DFT results

crystal  space group  case  observed  theory  remark  result
beta-dicalcium silicate  P2_1/c  -  Ca2SiO4 (phase not stated): Young's modulus 140 GPa  DFT-r2SCAN  -  shear modulus of elasticity 57 GPa; E-modulus 145 GPa
tetragonal BeCdSn2As4  I-42m  -  -  r²SCAN+rVV10  -  crystal density 5.53 g/cm³; signed distance to the hull of all other phases (positive above) 10 meV atom⁻¹; E_coh per atom 3.26 eV/atom
BaV10O17  C2/c  -  -  r²SCAN+U  the magnetic order is undecided  net spin moment 0.4 Bohr magnetons per atom
Sr3ZnSe4  P-43m  -  -  r²SCAN+rVV10  -  crystal density 3.76 g/cm³; signed distance to the hull of all other phases (positive above) 371 meV atom⁻¹; E_coh per atom 3.92 eV/atom
monoclinic Sr7CaTi6Ir2O24  P2  -  -  DFT-HSE06  -  calculated electronic band gap 1.6 eV
orthorhombic Ca2Pt2Pb  Fdd2  -  -  DFT-r2SCAN  -  crystal density 9.62 g/cm³; signed distance to the hull of all other phases (positive above) 59 meV atom⁻¹; E_coh per atom 4.51 eV/atom; total DOS at the Fermi energy 0.31 per eV per atom
CuAlGeTe4  I-4  -  -  the study of doping limits (r²SCAN, against HSE06's band edges)  -  n-type Fermi-level pinning position below the conduction band edge 0.11 eV; p-type Fermi level limit above E_v 0.28 eV; max(n-type doping limit below CBM, p-type doping limit above VBM) 0.28 eV
orthorhombic Gd2NiRh  Pmc2_1  -  -  DFT-r2SCAN  -  enthalpy of formation -0.5 eV/atom
cubic aluminum nitride  F-43m  -  band gap 5.34 eV (zinc blende, indirect)  DFT-HSE06  -  calculated electronic band gap 4.5 eV
triclinic Cs8K8Pb15PdCl48  P1  -  -  r²SCAN+rVV10  -  cell volume per atom 32 Å³ per atom
orthorhombic Ba2MnTe3(101) surface  Pnma  -  -  r²SCAN+rVV10  -  E_vac − E_VBM 3.5 eV
monoclinic SrPbO2  P2_1/m  -  -  rev-vdW-DF2  -  net spin moment 0.0 Bohr magnetons per atom
Co3Ga  P63/mmc  (21-30) surface  -  DFT-r2SCAN  -  electron work function 4.6 eV
monoclinic Y3SnTe2(131) surface  C2/c  -  -  r²SCAN+rVV10  -  surface formation energy 0.7 J/m²
zinc blende ZnPo  -  -  -  DFT-HSE06  -  calculated minimum vertical gap between the valence and conduction bands 0.47 eV
double perovskite Ca2FeWO6  P2_1/c  -  -  r²SCAN+U  -  largest atom-resolved magnetic moment 3.44 μ_B; saturation magnetisation μ_0M_s 0.00 T; energy by which FM order is favored over the best competing order -7 meV per magnetic atom